First-principles data

compound	space group	theory	calculated bandgap energy [eV]	experiment
SnO$_{2}$	P4$_{2}$/nmc, tetragonal	GW (G0W0@PBE)	1.80	SnO2 (phase not stated): band gap 3.6 eV (bulk, approximate)